| Crystal | Symmetry | Case | Method | Remark | Result |
|---|---|---|---|---|---|
| cubic MoLaRa2O6 | Fm-3m, #225 | - | PBEsol | - | mean atomic volume 16.1 Å³ per atom |
| orthorhombic PbNa2Cl4 | Cmmm, #65 | - | r2SCAN | - | lowest optical phonon frequency at Γ (imaginary shown as negative) 42.58 cm^-1; direction-averaged optical dielectric constant 2.930; orientationally averaged refractive index in the long-wavelength limit 1.712 |
| tetragonal RuIrW2 | P4/mmm, #123 | - | PET-OMat-S (machine-learned potential) | - | heat of formation -0.11 eV atom⁻¹ |
| hexagonal NdHI2 | P6_3/mmc, #194 | - | rVV10 | - | calculated band gap Eg 0.47 eV |
| In2AlGaS4 | P1 | - | PET-OMat-S (machine-learned potential) | - | heat of formation -0.69 eV atom⁻¹ |
| KNaZn2P2 | P-3m1 | - | SOGGA | without LO-TO splitting | ω_max(Γ) 340 cm^-1 |
| monoclinic Bi3Sr6I2Br | C2/m, #12 | - | PBEsol | doubtful | direction-averaged optical dielectric constant 7.649; orientationally averaged refractive index in the long-wavelength limit 2.766 |
| rhombohedral CdMgO2 | R-3m, #166 | - | HSE06+BSE | - | real part of the complex refractive index at 589 nm with excitonic effects 2.183 |
| CaAuGe | P-6m2 | on the lattice of BaAuGe | HSE06 | without LO-TO splitting | ω_max(Γ) 162 cm^-1 |
| rhombohedral Ga4HgSb4Te | R3m, #160 | - | r2SCAN | - | lowest optical phonon frequency at Γ (imaginary shown as negative) 20.95 cm^-1 |
| monoclinic tin ditelluride | P2_1/c, #14 | - | HSE06+D3(BJ) | - | calculated band gap Eg 0.77 eV |
| Sc2AlF9 | P-3m1 | - | r2SCAN | - | direction-averaged optical dielectric constant 2.045; orientationally averaged refractive index in the long-wavelength limit 1.430; double refraction (ne − no) 0.001 |
| rhombohedral zinc carbodiimide | R-3m, #166 | - | LDA | - | bulk modulus B 142 GPa |
| hexagonal AgIn | P6_3/mmc, #194 | - | HSE03 | without LO-TO splitting | ω_max(Γ) 166 cm^-1 |
| tetragonal NiLaSi | I4_1md, #109 | - | HSE06 | - | electronic density of states near the Fermi level (within about 0.2 eV) 0.530 states/eV per atom |
| InGaN2 | P3m1 | -2% uniaxial strain along [0001] | r2SCAN | - | cell length a 3.384 Å; c 5.399 Å; ρ 6.593 g/cm³; mean nearest-neighbour (NN) spacing 1.990 Å; shortest bond length from Ga to its first coordination sphere 1.914 Å; longest center-to-vertex distance in the Ga coordination polyhedron 2.031 Å |
| monoclinic SrH2PbO2BrCl | Cm, #8 | +1% uniaxial strain along [100] | r2SCANh | - | calculated band gap Eg 4.41 eV |
| rhombohedral Zn4HgSTe4 | R3m, #160 | - | r2SCAN | doubtful: the gap is so narrow that the bands may be inverted | directionally averaged hole effective mass (harmonic mean) 0.169 m0 |
| trigonal OsBaAsO6 | P312, #149 | - | PBEsol | not the ground state; doubtful | mean atomic volume 14.4 Å³ per atom |
| Ga5P2As2Sb | I-4m2 | - | GFN1-xTB (tight binding) | without LO-TO splitting | ω_max(Γ) 319 cm^-1 |
| hexagonal CoTiSi | P-62m, #189 | +2.4% uniaxial strain along [11-20], other dimensions held | LDA | - | electronic density of states near the Fermi level (within about 0.2 eV) 0.785 states/eV per atom; energy relative to the unstrained structure 7.608 meV/atom; longitudinal stress in uniaxial tension (+) or compression (−) 7.656 GPa |
| rhombohedral SrB2PtO6 | R-3, #148 | +1% biaxial strain in the (11-20) plane | HSE06 | - | calculated band gap Eg 3.99 eV |
| cubic CdNaCs2F6 | Fm-3m, #225 | at 4 GPa | SevenNet-l3i5 (machine-learned potential) | - | mean atomic volume 17.4 Å³ per atom |
| CsCl-type cobalt monosilicide | - | +4.5% shear strain between [001] and [110] | PBEsol | - | lowest optical phonon frequency at Γ (imaginary shown as negative) 230.6 cm^-1 |